harmonic transition-state theory on RPBE//rev-vdW-DF2 predicts that the reaction SiHF3* → SiF3* + H* on Mo(110) (remark: it probably has a faster way to split; no saddle, as the path falls straight to the products; the reactant is unbound in this method, so this means little) has a log10(kf/s⁻¹) at 200 °C of 12.5, a log10(kf/s⁻¹) at 300 °C of 12.5 and a log10(kf/s⁻¹) at 400 °C of 12.4. harmonic transition-state theory on r2SCAN+rVV10//rev-vdW-DF2 predicts that the reaction AlHI2* → AlI2* + H* on Al/Ni-terminated NiAl(110) (remark: the same calculation in rev-vdW-DF2 missed its lab check on barriers) has a log10(kf/s⁻¹) at 200 °C of 12.9, a log10(kf/s⁻¹) at 300 °C of 13.0, a log10(kf/s⁻¹) at 400 °C of 13.1, a lg(k_rev/s⁻¹) at 300 °C, site-normalised, unit coverages of 11.3 and a log10 of the reactive sticking coefficient at 300 °C of 0.0.